{"compound": "RhCo6Ni5", "space_group": "P3m1", "method": "DFT-PBE", "density of electronic states g(E) within roughly 0.4 eV on either side of the Fermi level [states/eV per atom]": 1.170, "spin polarization P close to the Fermi level [%]": -58.85, "largest on-site spin moment [μ_B]": 1.761}
{"compound": "MgHgS2", "space_group": "R3m", "method": "HSE06@PBE", "computed band gap Eg [eV]": 1.78}